Calculated properties

With r2SCAN, we obtain for an In atom (neighbours O at 2.03, 2.05, 2.21, 2.25 and 2.31 Å; nearest metal Ga at 2.88 Å; 2.4 Å from the defect) at an O vacancy (charge +2; the missing O was bonded to 2 In and 2 Zn; nearest metals In at 2.2 Å, In at 2.4 Å, Zn at 2.7 Å, Zn at 2.9 Å and Zn at 3.1 Å) in InGaZnO$_4$ quenched into the amorphous state at 270 K ps⁻¹ (remark: such values missed their lab check, which had only other elements; a learned potential made the glass; the sign means little, as η is near 1) a ¹¹⁵In quadrupolar coupling constant C_Q of -300 MHz and a quadrupole asymmetry parameter η of 0.91.
Calculations on gaseous SnHI (name: hydridoiodotin) with ωB97M-V//ωB97X-D3(BJ) yield a weight of I-centered 5p orbitals in the vertical-ionization hole orbital of 44 %, a weight of Sn-centered 5p orbitals in the vertical-ionization hole orbital of 26 %, a weight of Sn-centered 5s orbitals in the vertical-ionization hole orbital of 15 %, a weight of H-centered 1s orbitals in the vertical-ionization hole orbital of 14 % and a root-mean-square orbital radius r$_{rms}$ of the electron removed by vertical ionization of 2.2 angstrom.
Calculations on polar orthorhombic (Pca21) Hf0.5Zr0.5O2 with Y on 6.25% of the cation sites and compensating vacancies on 1.56% of the O sites ((001) film at -1% biaxial strain, one quasi-random Hf15Zr15Y2O63 cell, uniform polarization reversal through the tetragonal structure) with LDA (remark: the same calculation in r2SCAN+rVV10 missed its lab check; real films switch at far lower fields) yield an intrinsic E$_c$ from the steepest slope of the path (forward) of 9.2 MV/cm and an intrinsic switching field from the maximum slope of the energy path, backward of 6.7 MV/cm.
With r2SCAN, we obtain for oxygen vacancy in amorphous In–Ga–Zn–O (In:Ga:Zn = 2:3:1) (independent structural model 3 with 174 atoms) (remark: a learned potential made the glass; not checked against measurements) a mean energy over all O sites relative to the most stable form found, charge +2, each only locally relaxed of 1.64 eV and a std. dev. of the energy over all O sites, charge +2, locally relaxed structures of 0.80 eV.
Calculations on the formation of surface-bound Al(Me-amd) and N(CH$_3$)$_2$ species from adsorbed Al(N(CH$_3$)$_2$)(Me-amd) on the Al/Rh-terminated RhAl(110) facet (Me-amd: N,N'-dimethylacetamidinate) with rev-vdW-DF2 (remark: this method puts whole depositions too far uphill) yield an energy change of the surface reaction, each species adsorbed on its own of 0.42 eV.
With PBEsol ΔSCF on r2SCAN+rVV10 geometries, we obtain for a surface N atom (bonded to 3 H and Hf; donating 2 H bonds to O; 0.9 Å above the adsorbate-free surface's top heavy atom) beside reacted acetic acid (split into C2H3O2 (on Hf) and H (on N)) on amino-functionalized (001) facet of monoclinic-phase HfO$_2$, carrying 3.8 NH$_2$ bridges and 3.8 OH bridges per nm² (surface coverage 0.95 nm⁻²) (remark: its lab check passed, but had no case like this; the surface is metastable, as it has a lower form; other products may be lower) a N 1s binding energy (referenced to the vacuum level of the adsorbate-free surface, calibrated to one measured line) of 404.20 eV.
Calculations on the point defect $\mathrm{Bi_{Si}}$ in zinc-blende GeSi (growth conditions chosen to minimise the dopant's formation energy, chemical potentials of 0 eV (Bi) and 0 eV (Si) referenced to the elements) with r2SCAN with HSE06 band edges (remark: not checked against measurements) yield an energy of formation for net charge +1 with the electron chemical potential at the VBM of 0.78 eV, an energy of formation for net charge -1 with the electron chemical potential at the VBM of 2.94 eV and a formation energy (E$_F$ = E$_g$/2) of 1.32 eV.
With r2SCAN, we obtain for S substituting for Co at the coincidence interface of Si-terminated CoSi2(111) with Si-terminated 3C-SiC(111) (substituting on the most compressed Co site, one solute atom per 1.10 nm², matched at 9:13 surface cells, rotated by 13.9°, SiC strained by 1.5% and 1.5%) (remark: not checked against measurements; an idealized interface, with no sites tried inside the SiC) a ΔE$_{seg}$ from a substitutional site in bulk CoSi$_2$ (negative = attractive) of 0.68 eV.
With optB88-vdW//rev-vdW-DF2, we obtain for the reaction Ir(cyclo[CCHCHCHCH])(C2H4)2* → Ir(C2H4)2* + cyclo[CCHCHCHCH]* on Si-terminated IrSi(011) (axes b < a < c) (remark: the same calculation in rev-vdW-DF2 missed its lab check) a barrier height from the adsorbed reactant to the transition state of 0.97 eV.
With HSE06 on r2SCAN+rVV10 geometries, we obtain for an isolated slab with 8 metal-atom layers built from bulk ferroelectric Pca21 ZrO$_2$ in the (101) orientation (without surface passivation, polar axis along [001]) (remark: not checked against measurements; it may have no barrier to the lower form; only metastable; the k-mesh can miss a band edge) an electron affinity (EA) based on the bulk conduction band edge, on the face with positive polarisation charge of 1.07 eV and an E$_{vac}$ − E$_{CBM}$(bulk) at the negative polar face of 2.90 eV.
Calculations on the gas-phase ion-pair formation e⁻ + C6F12O → i-C3F7⁻ + CF3CF2CO⁺ + e⁻ (parent molecule: perfluoro(2-methyl-3-pentanone)) with PBE0-D3(BJ)//ωB97X-D3(BJ) (remark: not checked against measurements) yield a 0 K thermochemical threshold energy of 9.33 eV.
Calculations on solid Fe(C4H6)(CO)3 (C4H6 has SMILES C=CC=C) (molecular crystal, space group P212121) with r2SCAN+rVV10//rev-vdW-DF2 (remark: the same calculation in rev-vdW-DF2 missed its lab check on differences between like compounds; melting and decomposition are ignored) yield a log₁₀[p$_{vap}$(-50 °C)/Pa] of -2.4, a log₁₀[p$_{vap}$(0 °C)/Pa] of 0.8, a log₁₀[p$_{vap}$(25 °C)/Pa] of 2.0, a log₁₀[p$_{vap}$(50 °C)/Pa] of 3.0 and a temperature at which the vapour pressure of the solid reaches 1 Torr of 301 K.
Calculations on the etch step (*Si)2SiCl2 + Cl(g) → (*Si)SiCl3 + *Si• (Cl• breaking the Si-Si back bond; once the site has reacted with 1 HCl) on H-terminated Si(100)-(2×1), one H per dimer atom (simulation cell with a 1.18 nm² cross-section parallel to the surface) with HSE06-D3(BJ)//r2SCAN+rVV10 with a CCSD(T) cluster correction (remark: not checked against measurements; the path was followed in a higher electronic state; without the halogen atom's spin-orbit coupling) yield an energy of reaction, separated reactants to product of -1.74 eV.
Calculations on the reaction WF6 → WF5* + F* on a-Al$_2$O$_3$ (7.2 OH/nm²) (cell footprint 1.11 nm²) with r2SCAN+rVV10 (remark: not checked against measurements; one patch of a glass that a learned potential made; other bonds change too; the slab has a lower form) yield a reaction energy from the separated reactants to the adsorbed products of -1.61 eV.
Calculations on the gas-phase reaction InH2(OH) → InH + H2O with PBE0-D3(BJ) (remark: not checked against measurements) yield a reaction enthalpy change, ΔH$_{rxn}$ (298 K) of 38.2 kJ mol⁻¹ and an entropy change of the reaction at 298 K and 1 bar of 120 J/(mol K).
With RPBE//r2SCAN+rVV10, we obtain for the reaction Mo(PhEt)2 → C16H19Mo* + H* (by C-H scission; Mo(PhEt)2 = bis(ethylbenzene)molybdenum) on bare (0001) face of ruthenium (cell footprint 1.01 nm²) (remark: not checked against measurements; a structure isn't fully relaxed) an adsorbed-product state energy with respect to the isolated reactants (with annealing of the surface) of 0.28 eV.
With r2SCAN, we obtain for migration of the indium interstitial in titanium disilicide (TiSi$_2$) [Fddd, No. 70] (cell setting with a < b < c) an indium Bader net charge in the minimum-energy state of -0.04 e, a μ(In) in the lowest-energy state of 0.0 μ_B, a relaxation volume in the lowest-energy state of 28.2 Å^3, a nearest indium-silicon separation in the lowest-energy state of 2.63 angstrom and a nearest indium-titanium separation in the lowest-energy state of 2.70 angstrom.
With transition-state theory on r2SCAN+rVV10, we obtain for a single Ir adatom at a B step (with a triangular microfacet), with Ge in every second site of its edge, of Ir(111) (remark: this method missed its lab check on barriers; the adatom is metastable, as it's lower once it enters or rearranges the surface; the added element's arrangement is assumed) a hop frequency per pathway along the bottom of the step at 25 °C of 6.9e-06 s⁻¹, a hop frequency per pathway along the bottom of the step at 100 °C of 0.024 s⁻¹, a hop frequency per pathway along the bottom of the step at 250 °C of 250 s⁻¹ and a hop frequency per pathway along the bottom of the step at 400 °C of 44000 s⁻¹.
With B2GP-PLYP-D3(BJ)//ωB97X-D3(BJ), we obtain for the gas-phase dissociative electron attachment e⁻ + PEt3 → PEt2 + C2H5⁻ (remark: not checked against measurements) a 0 K thermochemical threshold energy of 3.26 eV.
With RPBE on r2SCAN+rVV10 geometries, we obtain for individual K atom on free-standing graphene with a pore-6 defect (six atoms of one ring removed), its 6 edge atoms each decorated with a single F (remark: not checked against measurements) an activation energy for penetration of the sheet from the site where it lands of 1.96 eV.
With PBEsol ΔSCF on HSE06 geometries, we obtain for an O atom (bonded to 2 Si at 1.64 to 1.68 Å and 1 Hf at 2.54 Å; 0.9 Å into the amorphous SiO2 from the SiO2/HfO2 interface nearest the channel's lower face) in a stack of (001) silicon with HfO$_2$ over an interlayer of SiO$_2$ (remark: atoms' shifts narrowly missed their lab check; one small model of the interface) an O 1s BE shift (vs. mean line inside the a-SiO$_2$ on top of the channel) of 0.66 eV, a ΔE$_{init}$(O 1s) relative to the mean binding energy inside the a-SiO$_2$ on the channel's upper face of 0.91 eV and an O 1s BE shift due to final-state effects, relative to the average line inside the amorphous SiO$_2$ layer on the upper side of the channel of -0.25 eV.
With r2SCAN+rVV10//rev-vdW-DF2, we obtain for CH$_3$NH$_2$* dissociation to CH$_3$NH* + H* on Si-terminated PtSi(011) (cell axes ordered b < a < c) (remark: not checked against measurements) an energy change of the surface reaction, each species adsorbed on its own of -0.62 eV.
Calculations on Lu-doped polar orthorhombic Hf$_{0.5}$Zr$_{0.5}$O$_2$ (Pca2₁) with Lu on 6.25% of cation sites and charge-compensating vacancies on 1.56% of O sites (zero stress, single Hf$_{15}$Zr$_{15}$Lu$_2$O$_{63}$ SQS cell, homogeneous polarization switching with polar and spacer layers interchanged) with HSE06 on r2SCAN+rVV10 geometries (remark: not checked against measurements) yield a ferroelectric switching energy barrier of 48.2 meV per formula unit.
Calculations on the Sr + Ir system (two neutral atoms in free space) (lowest state found, impact parameter b = 0, vs. E$_{cm}$) with scalar-relativistic PBE0 (remark: not checked against measurements; lacks spin-orbit coupling, which matters here) yield a closest-approach distance at 1 eV of 1.829 angstrom, a closest-approach distance at 3 eV of 1.744 angstrom, a closest-approach distance at 10 eV of 1.598 angstrom, a closest-approach distance at 30 eV of 1.412 angstrom and a closest-approach distance at 100 eV of 1.172 angstrom.